First-principles data

orthorhombic SiS2 (Ibam), -2.25% uniaxial strain along [010], other dimensions held; mTASK; calculated smallest direct gap: 4.883 eV